DFT results

We ran WC on Cd3HgS4 (Amm2) and found that its electron effective mass m* is 0.08 m₀.
When a neutral vacancy on the aluminum sublattice (V_Al) (site 1 of 9) in PtNiAl3 (No. 156) (45-atom cell, from the pure elements) is calculated with PBEsol, the E_f is 3.4 eV.
We ran r²SCAN+D3(BJ) on the (100) surface of Cd2STe (Pmn21) (13.1 Å film) and found that its E_surf is 0.4 J/m^2.
When TaNbV2O6 (R3) is calculated with PBEsol, the average DOS within approximately ±0.4 eV of the Fermi level is 0.431 states/eV per atom, the spin polarization P close to the Fermi level is -3.85 % and the maximum local spin moment is 1.470 μB.
We ran r2SCAN on the (100) ScTi2N2 surface (No. 71) (9.3 Å film) and found that its average DOS within approximately ±0.2 eV of the Fermi level is 0.693 states/eV per atom.
We ran HSE06 on neutral interstitial aluminum (Al_i) in Ga2Al5P7 (No. 44) (28-atom cell) and found that its calculated largest eigenvalue gap in the neighborhood of the Fermi level is 1.203 eV and its calculated highest occupied to lowest unoccupied eigenvalue gap is 0.000 eV.
When the (001) MgPd2As surface (No. 62) (5.6 Å film) is calculated with r2SCAN, the average DOS within approximately ±0.2 eV of the Fermi level is 0.538 states/eV per atom.
We ran MGGAC on a neutral Pt-on-Ni antisite (next to 4 Co, 4 Ni and 4 Pt) in Co3Pt2Ni3 (P-4m2) (32-atom cell) and found that its average DOS within approximately ±0.4 eV of the Fermi level is 0.679 states/eV per atom, its spin polarization P close to the Fermi level is -59.60 %, its net μ_spin per cell is 35.78 μB and its maximum local spin moment is 2.141 μB.
We ran HSE06 on InAl2PSb2 (No. 44) and found that its volume per atom is 28 Å^3/atom.
When a sheet of Ge2PtS2Te2 (No. 12) (3 layers) is calculated with HSE06+D3, the mean nearest-neighbour distance is 2.432 Å, the z_max − z_min of the atomic positions is 21.90 Å and the mean layer spacing is 7.976 Å.
When a silicon dopant on an arsenic site (Si_As) (site 3 of 5) in Al2B4PAs5 (No. 8) (1 in 15) is calculated with rSCAN (remark: doubtful: it includes the strain energy of another functional's geometry), the substitution energy E_sub is 0.6 eV.
When the (001) eta-AuSn4 surface (No. 68) (13.0 Å film) is calculated with r2SCAN (remark: doubtful), the average DOS within approximately ±0.2 eV of the Fermi level is 0.403 states/eV per atom.
When the (100) CuIn surface (No. 87) (9.4 Å film) is calculated with PBEsol, the E_surf is 0.9 J/m^2.
We ran r2SCAN on the (010) Ba2GaSnAs surface (No. 11) (6.9 Å film) and found that its mean nearest-neighbour distance is 2.798 Å, its separation of the film's two opposite outermost atomic planes is 5.053 Å and its minimum distance between any two atoms is 2.389 Å.
When Ca5Au4In (P4/mmm) is calculated with r2SCAN, the average DOS within approximately ±0.4 eV of the Fermi level is 0.527 states/eV per atom.
When the (001) KLiCu2Br4 surface (No. 23) (4.2 Å film) is calculated with vdW-DF3-opt2, the ionisation energy is 5.7 eV.